First-principles data

According to HSE06+D3(BJ), Cl on an O dangling-bond site (one Hf backbond) near the interface of a-HfO2 on a MoS2 monolayer (in the amorphous HfO2, 2.0 Å away from interface 1) (remark: one site in one model; not checked against measurements) has a passivation reaction energy (negative if exothermic) exchanging atoms with Cl2 molecules and O2 molecules (Fermi level at mid-gap of monolayer MoS2) of -1.48 eV.